Simulation summary

Ca7Hf12O32Pb [Cm, monoclinic]
functional: hybrid DFT (HSE06)
calculated E_g: 4.82 eV

Heusler AlCu2Zr, (2 1 1) surface
functional: DFT (r2SCAN)
electron work function: 3.88 eV